DFT results

the gas-phase dissociation SiF(NHMe) → Si(NHMe) + F | ωB97M-V//ωB97X-D3(BJ) (remark: not checked against measurements) | bond dissociation energy at 0 K: 6.39 eV
a regular Si-O bond near the interface of SiO2 on the polar faces of GaN, 1.3 Å into the amorphous SiO2 from interface 1, the Ga face, (0001), of GaN against SiO2, total charge 0, reaction: Si-O + H2O → Si-OH + H-O | r2SCAN+rVV10 (remark: one path at one site in one model; an end point may not be fully relaxed; more than one step, with one saddle converged; the products have a lower arrangement; not checked against measurements) | reverse barrier: 2.03 eV
hydroxylated m-HfO₂(1̄11) slab with 2.3 singly coordinated and 2.3 bridge-bonded OH groups per nm² of surface, Hf atom (in C8H21HfN2O; bonded to 2 N and O, and to 2 O of the surface) of the adsorbed product of the step O-Hf(NEt2)3* + H2O → O-Hf(NEt2)2(OH)* + HNEt2 (earlier: Hf(NEt2)4 binds at O-H and loses NEt2 as HNEt2), coverage 0.76 per nm² | r2SCAN ΔSCF on r2SCAN+rVV10 geometries (remark: its lab check passed, but had no case like this; its calibration, in a metal, may not carry over; the product may have lower forms; less sure for a transition metal in a compound) | core-level Hf 4f7/2 binding energy (from the vacuum level of the adsorbate-free surface, calibrated to one measured line): 20.89 eV
amorphous In2O3, In atom (with a share of the trapped electrons; neighbours O at 2.06, 2.07, 2.19 and 2.23 Å; nearest metal In at 2.99 Å; 3.21 Å from the defect) at interstitial H (charge -1; as a hydroxyl; nearest metals In at 2.6 Å, In at 2.7 Å, In at 2.7 Å, In at 3.2 Å and In at 3.2 Å) | HSE06 ΔSCF on r2SCAN geometries (remark: not checked against measurements; a learned potential made the glass; it may ionize in a larger cell; metals trap two of the electrons, and in HSE06 such forms are almost never as stable as charge +1; includes a lasting rearrangement of the glass; without the cell's charged background, about 0.2 eV higher per unit of positive charge) | core-level In 3d binding-energy shift (relative to its element's mean in the defect-free film): -0.62 eV
gas-phase DEA reaction AsOBr₂ + e⁻ → AsBr₂⁻ + O | ωB97M-V//ωB97X-D3(BJ) (remark: not checked against measurements; a ground state's spin is unsure) | thermochemical threshold energy at 0 K: 1.35 eV
perovskite SrTiO3 with 1 Mg for Ti and 1 O vacancy in 8 formula units, lowest arrangement found, stress-free, space group Pm, pseudocubic axes a ≤ b ≤ c, single domain at 0 K and fixed strain | LDA (remark: the same calculation in r2SCAN+rVV10 missed its lab check; the cell is polar, so this may be a frozen ferroelectric's response; omits the quantum motion that keeps real SrTiO3 non-polar) | permittivity between fields of ±1 MV/cm (along c): 113 | polarization induced by 1 MV/cm (along c): 9.93 μC/cm² | energy density stored at 1 MV/cm (along c): 4.29 J/cm³
bilayer of MoSSe (S-Mo-Se from the bottom) on MoSSe (Se-Mo-S from the bottom) sliding from AbA BcB to AbA CaC stacking, sites lettered from the bottom, anions in capitals | optB86b-vdW (remark: the same calculation in r2SCAN+rVV10 missed its lab check; sensitive to the choice of valence shells) | width of a shear domain wall (Frenkel-Kontorova model): 3.77 nm
gas-phase reaction Ga(NMe2)(OH)2 → Ga(NMe2)(OH) + OH | CCSD(T)//PBE0-D3(BJ) (remark: not checked against measurements) | bond dissociation enthalpy at 298 K: 435.9 kJ/mol
cobalt–zirconium neutral-atom pair in isolation, lowest electronic state found, head-on collision, by centre-of-mass energy | scalar-relativistic MP2 (remark: not checked against measurements; less sure, as one determinant describes the pair poorly; far from CCSD(T), as second order isn't enough) | distance of closest approach (at 30 eV): 1.187 Å
B20 CoSi [P213] | TASK (remark: not checked against measurements) | Fermi surface area summed over both spins: 2.68 Å⁻² | mean Fermi velocity: 1.90 ×10⁵ m/s | density of states at the Fermi level: 0.133 states/(eV atom)
Si site occupied by Ti in a stack of amorphous SiO₂ between two Mo(110) contacts with an extra 1.8 O per nm², 2.5 Å from the electrode's outer plane at interface 1, at a site bonded to 4 O, 8.9×10¹³ per cm² | r²SCAN (remark: one site in one model; includes another atom's leaving its site; includes a wider rearrangement of the stack; not checked against measurements) | formation energy at the electrode's Fermi level (against hcp Ti and Si): -1.78 eV
Zn/Ti co-substituted wurtzite GaN with cation-site fractions of 16.7% Zn and 16.7% Ti, (0001) film at 0% biaxial strain, one quasi-random Ga32Zn8Ti8N48 cell | LDA (remark: the same calculation in r2SCAN+rVV10 missed its lab check) | optical permittivity perpendicular to c: 6.66 | optical permittivity along c: 6.97
AlN(101̄0) fully covered with Al–NH₂ and N–H groups (one adsorbate per top-layer Al or N), band of the Al-N stretch of NH2 bonded to Al (mixed with the motion of the slab's own bonds; 2 modes per cell) at the reacting site before the step N-H* + SiMe3(NMe2) → N-SiMe3* + HNMe2, 0.9 nm² cell | PBEsol | mean length of the stretching bonds: 1.843 Å
reaction Ti(N(CH3)2)(Cp)* → Ti(Cp)* + N(CH3)2* on Si-terminated C54-TiSi2(111) | rev-vdW-DF2 | Ti-N distance in the transition state (breaking bond): 2.83 Å | magnitude of the transition state's imaginary frequency (rigid slab): 54 cm-1 | net Bader charge on the adsorbate in the transition state: 0.13 e | zero-point correction to the forward barrier: -0.02 eV
hexagonal gallium nitride, point defect Ptᵢ, charge +2 | r²SCAN (remark: such values missed their lab check) | initial-state N 1s binding-energy shift from the perfect crystal (one atom 1.8 Å from the defect's centre): 2.13 eV | initial-state N 1s binding-energy shift from the perfect crystal (mean over 2 atoms 2.2 Å from the defect's centre): 1.68 eV | initial-state N 1s binding-energy shift from the perfect crystal (mean over 2 atoms 3.1 Å from the defect's centre): 0.70 eV | initial-state N 1s binding-energy shift from the perfect crystal (mean over 2 atoms 3.3 Å from the defect's centre): 0.97 eV | initial-state N 1s binding-energy shift from the perfect crystal (one atom 3.4 Å from the defect's centre): 0.67 eV | initial-state N 1s binding-energy shift from the perfect crystal (one atom 3.6 Å from the defect's centre): 0.98 eV
amorphous oxide of In and Ga in the atomic ratio 3:1, In atom (neighbours O at 2.08, 2.11, 2.19, 2.23, 2.46 and 2.48 Å; nearest metal Ga at 3.17 Å; 2.74 Å from the defect) at interstitial H (charge +1; as a hydroxyl; nearest metals In at 2.7 Å, In at 2.8 Å, In at 2.8 Å, In at 3.0 Å and In at 3.0 Å) | r2SCAN ΔSCF (remark: not checked against measurements; a learned potential made the glass; includes a lasting rearrangement of the glass; without the cell's charged background, about 0.2 eV higher per unit of positive charge) | core-level In 3d binding-energy shift (relative to its element's mean in the defect-free film): 0.49 eV
clean W(110), reaction HfCp(NMe2)3 → C11H22HfN3* + H* (by C-H scission; HfCp(NMe2)3 = (cyclopentadienyl)tris(dimethylamido)hafnium) at a full inhibitor layer of ethanol (bound by EtOH → C2H5O* + ½ H2; 6.7 per nm²), less one molecule per cell,, 1.48 nm² cell, gas at 10 Pa | transition-state theory on rev-vdW-DF2//r2SCAN+rVV10 (remark: not checked against measurements; a product has no bond to the surface, and might desorb; the inhibitors move aside, over an unknown barrier; the reference layer relaxed to a lower form; with estimated vibrations) | log10 of the reverse rate constant in s⁻¹ (250 °C): 1.7
ion-pair process e⁻ + MoCl(CO)₅ → [MoCl(CO)₄]⁻ + [CO]⁺ + e⁻ (gas phase) | ωB97M-V//ωB97X-D3(BJ) (remark: not checked against measurements; far from the other functionals) | thermochemical threshold energy at 0 K: 12.04 eV
gas-phase reaction TiI4 + SiH4 → TiHI3 + SiH3I | r2SCAN-D4//PBE0-D3(BJ) (remark: not checked against measurements) | reaction enthalpy at 298 K: 110.2 kJ/mol
gas-phase abstraction reaction of AlCl₃ with SiH₃ to give AlCl₂ and SiH₃Cl | CCSD(T)//ωB97X-D3(BJ) | reaction enthalpy at 298 K: 32.1 kJ/mol
Ca-substituted wurtzite Al₀.₇₅Sc₀.₂₅N, 6.25% on cation sites, with 2.08% of N sites vacant to compensate, stress-free, one quasi-random Al33Sc12Ca3N47 cell, uniform polarization reversal through the layered hexagonal structure | LDA (remark: the same calculation in r2SCAN+rVV10 missed its lab check; real films switch at far lower fields) | intrinsic coercive field from the path's steepest slope (forward): 11.6 MV/cm | intrinsic coercive field from the path's steepest slope (backward): 8.0 MV/cm
Cu2O(100) with 5.6 bridging OH per nm² (a model of copper's native oxide), reaction HfCl4 → HfCl3* + Cl* at a full inhibitor layer of 3-hexyne (bound by hexyne + H* → C6H11*; 2.8 per nm²), less one molecule per cell,, 1.43 nm² cell, gas at 10 Pa | transition-state theory on optB88-vdW//r2SCAN+rVV10 (remark: not checked against measurements; from a constrained structure, not a true saddle; the product can fall back, so it assumes a further step that takes 1 s; with estimated vibrations) | log10 of the net rate per site in s⁻¹, ignoring competing reactions (150 °C): 3.9 | log10 of the net rate per site in s⁻¹, ignoring competing reactions (250 °C): 2.3 | log10 of the net rate per site in s⁻¹, ignoring competing reactions (350 °C): 0.0
ruthenium–barium neutral-atom pair in isolation, lowest electronic state found, spin-unrestricted | scalar-relativistic Hartree-Fock (remark: unlike r2SCAN's) | net number of unpaired spins (0.7 Å apart): 2 | net number of unpaired spins (0.9 Å apart): 2 | net number of unpaired spins (1.8 Å apart): 2 | net number of unpaired spins (2 Å apart): 2
hexagonal pentatitanium trisilicide (Ti₅Si₃) [P6₃/mcm], point defect Clᵢ | RPBE + defect scattering theory (remark: not checked against measurements; only the initial slope, as a whole at.% may add far less) | residual resistivity in the dilute limit (averaged over directions): 26.3 μΩ cm per at.%
silicon-doped wurtzite Al₀.₆₇Sc₀.₃₃N (6.25% of the cation sites) with 2.08% compensating cation vacancies, stress-free, one quasi-random Al28Sc16Si3N48 cell | r2SCAN+rVV10 (remark: this method missed its lab check) | optical permittivity perpendicular to c: 4.99 | optical permittivity along c: 5.21
In in place of one Al atom 5.3 Å below the Al-terminated Al3Ta(110) surface | rev-vdW-DF2 (remark: this method missed its lab check on pure metals) | substitution energy (In taken from gaseous InH3 minus 3/2 H2, Al returned to solid Al): -1.03 eV
reaction Mo(OH)* → Mo* + OH* on Si-terminated hexagonal MoSi2(10-11) | rev-vdW-DF2 (remark: the saddle has no imaginary mode on a rigid slab) | Mo-O distance in the transition state (breaking bond): 2.41 Å | net Bader charge on the adsorbate in the transition state: -0.37 e | zero-point correction to the forward barrier: 0.02 eV
Mo 5-mer on monolayer hexagonal BN, unreacted with the surface | PBEsol (remark: the same calculation in r2SCAN+rVV10 missed its lab check) | energy of the heaped or upright form less the flat-lying form: -1.30 eV
gas-phase reaction CoCp(CO)(thf) → CoCp(thf) + CO, thf: tetrahydrofuran | r2SCAN-D4//PBE0-D3(BJ) (remark: this method missed its lab check; the functionals disagree widely; a ground state's spin is unsure) | bond dissociation enthalpy at 298 K: 179.5 kJ/mol
Pd2Be [I4/mmm] | RPBE (remark: not checked against measurements) | Fermi surface area summed over both spins: 32.7 Å⁻² | mean Fermi velocity: 8.69 ×10⁵ m/s | density of states at the Fermi level: 0.329 states/(eV atom)
Al [Fm-3m], step along [011] on the (100) surface, unreconstructed, one layer high, from the vicinal (3 -1 1) surface with terraces 4.3 Å wide, for the Al atom with 7 neighbours within 3.41 Å | PBEsol | outward displacement from the bulk site (normal to the vicinal surface): -0.09 Å | mean change in its bond lengths from the bulk: -1.3 %
decomposition of surface-bound CH₃CH₂OH to surface-bound CH₃CH₂O and H on Mo(110) with 5.3 coadsorbed Br atoms per nm², 1.12 nm² cell | harmonic transition-state theory on RPBE//rev-vdW-DF2 (remark: the layer rearranges into a higher form than its reference, and a lower one may exist; any barrier to entering the layer is left out) | log10 of the reaction probability per collision from the gas (300 °C, if the layer doesn't block it): -9.9